Calculated properties

C-for-O substitution near the interface of a-SiO2 capping a-InGaZnO4 (model 2), z = 3.4 Å into amorphous InGaZnO4, with z = 0 at interface 2 by TASK (remark: one site in one model; one charge is only metastable; the glass itself may hold the carrier; includes a wider rearrangement of the stack; its depth differs with its charge; the same calculation in HSE06 missed its lab check) -> transition level above valence band of amorphous InGaZnO4 (+4/+3) 3.00 eV